Calculated properties

At the r2SCAN+rVV10 level, BiPd2F8 [C2/m] shows a log moment slope with log volume of 0.67 and a hydrostatic bulk modulus of 36.5 GPa.
At the DFT-r2SCAN level, tetragonal Hf2CuAg3 [P4mm, tetragonal] shows a log moment slope with log volume of 0.79 and a hydrostatic bulk modulus of 133 GPa.
At the DFT-r2SCAN level, FeAu [P4/mmm] shows a log moment slope with log volume of 0.38 and a hydrostatic bulk modulus of 157 GPa.
According to DFT-r2SCAN, monoclinic ordered Sc2Hf0.5Zr0.5 [C2/c, monoclinic] has a log moment slope with log volume of 0.15 and a hydrostatic bulk modulus of 67.1 GPa.
At the DFT-r2SCAN level, tetragonal Cr2Rh9Ir [P4/mmm, tetragonal] shows a log moment slope with log volume of 2.11 and a hydrostatic bulk modulus of 253 GPa.
According to DFT-r2SCAN, tetragonal LaFeSi [P4/nmm, tetragonal] has a log moment slope with log volume of 0.69 and a hydrostatic bulk modulus of 61.5 GPa.
According to DFT-r2SCAN, rhombohedral V7Mo [R-3m, rhombohedral] has a log moment slope with log volume of 9.22 and a hydrostatic bulk modulus of 168 GPa.
At the r2SCAN+rVV10 level, tetragonal Y2Sb [P4/nmm, tetragonal] shows a log moment slope with log volume of 2.02 and a hydrostatic bulk modulus of 65.8 GPa.
At the DFT-r2SCAN level, tetragonal SrLaMg2 [P4/mmm, tetragonal] shows a log moment slope with log volume of 9.21 and a hydrostatic bulk modulus of 26.4 GPa.
According to DFT-r2SCAN, CoNb4S8 [P63/mmc] has a log moment slope with log volume of 0.78 and a hydrostatic bulk modulus of 71.5 GPa.
At the DFT-r2SCAN level, orthorhombic Ti4In [Immm, orthorhombic] shows a log moment slope with log volume of 3.03 and a hydrostatic bulk modulus of 106 GPa.
According to DFT-r2SCAN, Hf2Cr2C3 [C2/m] has a log moment slope with log volume of 3.52 and a hydrostatic bulk modulus of 193 GPa.
According to DFT-r2SCAN, MoCo3Al2 [P4/mmm] has a log moment slope with log volume of 3.49 and a hydrostatic bulk modulus of 169 GPa.
At the DFT-r2SCAN level, monoclinic TiCoPd [C2/m, monoclinic] shows a log moment slope with log volume of 1.27 and a hydrostatic bulk modulus of 167 GPa.
At the DFT-r2SCAN level, cubic Sc12Co6Te [Im-3, cubic] shows a log moment slope with log volume of 4.33 and a hydrostatic bulk modulus of 77.7 GPa.
At the DFT-r2SCAN level, cubic LaMnAl3 [Pm-3m, cubic] shows a log moment slope with log volume of 3.47 and a hydrostatic bulk modulus of 65.7 GPa.
At the DFT-r2SCAN level, Rh2IrO6 [P42/mnm] shows a log moment slope with log volume of 1.76 and a hydrostatic bulk modulus of 270 GPa.
According to DFT-r2SCAN, tetragonal Co2ZnGa [P4/mmm, tetragonal] has a log moment slope with log volume of 3.14 and a hydrostatic bulk modulus of 138 GPa.
According to DFT-r2SCAN, tetragonal HfCo2Ni [P4/mmm, tetragonal] has a log moment slope with log volume of 1.40 and a hydrostatic bulk modulus of 173 GPa.
At the DFT-r2SCAN level, orthorhombic Sc5In2Te2 [Cmce, orthorhombic] shows a log moment slope with log volume of 0.19 and a hydrostatic bulk modulus of 68.7 GPa.
At the r2SCAN+U level, monoclinic CrReO4 [C2/m, monoclinic] shows a log moment slope with log volume of 0.97 and a hydrostatic bulk modulus of 244 GPa.
At the DFT-r2SCAN level, orthorhombic Ti5Ge [Cmmm, orthorhombic] shows a log moment slope with log volume of 5.01 and a hydrostatic bulk modulus of 114 GPa.
According to DFT-r2SCAN, Fe3Co3Si2 [R3m] has a log moment slope with log volume of 0.28 and a hydrostatic bulk modulus of 241 GPa.
According to DFT-r2SCAN, orthorhombic Pt2AlCrO8 [Immm, orthorhombic] has a log moment slope with log volume of 1.95 and a hydrostatic bulk modulus of 249 GPa.